Simulation summary

crystal, case, method, remark, result
antipolar orthorhombic Pbca HfO2 with a samarium cation fraction of 18.8% and a compensating oxygen-vacancy concentration of 4.69% of O sites, "fully relaxed Hf26Sm6O61 supercell, one special quasi-random structure", r2SCAN+rVV10, a more distorted form of the stress-free antipolar phase is lower, CN_eff(Sm) 6.9; mean bond length around Sm 2.360 Å; CN_eff(Hf) 6.5; mean bond length around Hf 2.126 Å; CN_eff(O) 3.3; mean bond length around O 2.148 Å
"tetragonal (P42/nmc) phase of ZrO2 doped with Sm on 18.8% of cation sites, with 4.69% of the O sites vacant for charge compensation", "fully relaxed Zr26Sm6O61 supercell, one special quasi-random structure", r2SCAN+rVV10, "the tetragonal cell is distorted, and is tetragonal only on average; nearer to cubic than to tetragonal", CN_eff(Sm) 7.8; mean bond length around Sm 2.372 Å; CN_eff(Zr) 6.6; mean bond length around Zr 2.156 Å; CN_eff(O) 3.5; mean bond length around O 2.184 Å
antipolar orthorhombic Pbca ZrO2 with a samarium cation fraction of 12.5% and a compensating oxygen-vacancy concentration of 3.12% of O sites, "fully relaxed Zr28Sm4O62 supercell, one special quasi-random structure", r2SCAN+rVV10, -, CN_eff(Sm) 7.0; mean bond length around Sm 2.357 Å; CN_eff(Zr) 6.5; mean bond length around Zr 2.142 Å; CN_eff(O) 3.3; mean bond length around O 2.156 Å